## coherent epitaxial Ni film on Cu(111)
rev-vdW-DF2 results
remark: the same calculation in r2SCAN+rVV10 missed its lab check on wetting; the program warned about an electronic state
energy released per atom on forming the first monolayer from free gas-phase atoms (positive if exothermic): 4.62 eV